Computed values

Within DFT (r2SCAN), He bound to the Si vacancy in CoSi (cobalt monosilicide) [P213] (remark: not checked against measurements) is found to have a common logarithm of the vacancy content per matrix atom that puts half of the He in He–vacancy complexes at 100 °C of -53.9, a common logarithm of the vacancy content per matrix atom that puts half of the He in He–vacancy complexes at 400 °C of -29.8 and a common logarithm of the vacancy content per matrix atom that puts half of the He in He–vacancy complexes at 800 °C of -18.6.

Within hybrid DFT (HSE06), substitutional Au on the Al site in ordered AlSb0.5As0.5 [P-4m2] (an ordered alloy) is found to have a r_min(Au–As), charge state q = 0 of 2.53 Å, a displacement of Au from the lattice site in charge state 0 of 0.17 Å, a r_min(Au–As), charge state q = -1 of 2.53 Å, a displacement of Au from the lattice site in charge state -1 of 0.15 Å, a r_min(Au–As), charge state q = -2 of 2.52 Å and a displacement of Au from the lattice site in charge state -2 of 0.16 Å.

Within r²SCAN on HSE06 geometries, the N-N pair (N_O–N_O) in InGaZnO4 (IGZO) [P2/m] (Ga and Zn ordered in rows, charge +2, spin 1, on the O site with 2 Ga and 2 Zn at a mean 1.99 Å and the O site with 3 In and 1 Zn at a mean 2.12 Å, about C1 symmetry, nucleus: Zn with 3 O at 1.96 to 2.00 Å and 1 N at 2.08 Å, 2.83 Å from the atom with the most spin) (remark: the ground state is unsure) is found to have a quadrupole coupling constant of ⁶⁷Zn of 13.7 MHz and a net unpaired spin inside the atomic Voronoi polyhedron of 0.056 electrons.

Within transition-state theory on RPBE with r²SCAN+rVV10's prefactor, a single Ge adatom on Re(0001) (remark: the same calculation in r2SCAN+rVV10 missed its lab check on barriers) is found to have a single-path hopping rate in the most favorable direction at 25 °C of 5.1e+09 s⁻¹, a single-path hopping rate in the most favorable direction at 100 °C of 1.7e+10 s⁻¹ and a single-path hopping rate in the most favorable direction at 250 °C of 7e+10 s⁻¹.

Within r²SCAN+rVV10, the band of the bend of OH bonded to two Al (mixed with the bend of OH bonded to two Al and Ti; the 2nd highest in wavenumber of 3 such; one mode per cell) at the reacting site after the step O-SiMe3* + TiCl4 → O-TiCl3* + SiMe3Cl (earlier: SiMe3(NMe2) binds at O-H and loses NMe2 as HNMe2) on hydroxylated α-Al2O3(0001) surface with 15.3 bridging OH groups per nm² (1.4 nm² cell) (remark: not checked against measurements; the product may have lower forms; less sure, as it couples to atoms that were held) is found to have an infrared intensity per cell for polarization perpendicular to the surface of 25 km/mol.

the reaction Al(N(CH3)2)2(iPr-amd)* → Al(N(CH3)2)(iPr-amd)* + N(CH3)2* on Al/Cu-terminated θ-CuAl2(101) (iPr-amd: N,N'-diisopropylacetamidinate) was studied in optB88-vdW//rev-vdW-DF2 (remark: this method puts whole depositions too far uphill), where its reaction energy E_rxn, non-interacting separate adsorbates equals -0.59 eV.

A C atom (bonded to H and 2 C; one of 3 alike) of intact adsorbed pyridine on clean GaAs(110) (coverage 0.74 per nm²) was studied in r²SCAN ΔSCF on r²SCAN+rVV10 geometries (remark: not checked against measurements; less sure, as electrons probably drifted into a level that the hole pulls down), where its ΔE_B(C 1s) vs. C bonded to H and 2 C in pyridine gas, averaged over 3 such atoms equals -0.44 eV and its final-state (screening) part of the C 1s shift (relative to C bonded to H and 2 C in gaseous pyridine, a mean over 3 such atoms) equals -1.83 eV.

An In atom (neighbours O at 2.04, 2.07, 2.11 and 2.21 Å; H at 1.85 Å; nearest metal Ga at 3.16 Å; 1.85 Å from the defect) at an O vacancy holding two H (charge 0; as two H on metals; the missing O was bonded to 1 In and 2 Ga; nearest metals Ga at 2.0 Å, In at 2.1 Å, Ga at 2.5 Å, In at 3.0 Å and Ga at 3.4 Å) in amorphous In-Ga-Zn-O (In:Ga:Zn = 2:3:1) was studied in LAK on r²SCAN geometries (remark: such values missed their lab check, which had only other elements; a learned potential made the glass), where its nuclear quadrupole interaction constant C_Q(¹¹⁵In) equals -211 MHz and its η_Q equals 0.46.